{"compound": "hydroxylated m-ZrO2(-111) slab with 4.5 bridge-bonded OH per nm² of surface", "system": "surface Zr atom (bonded to 6 O, and to N of the adsorbate; 1.8 Å below the adsorbate-free surface's top heavy atom) beside intact adsorbed aniline, coverage 0.75 × 10¹⁴ cm⁻²", "method": "r2SCAN on r2SCAN+rVV10 geometries", "remark": "a bond of the surface opens", "Bader charge on Zr in the ground state [e]": 2.63, "Bader charge on Zr in the core-hole state, including the charge of the hole [e]": 2.66}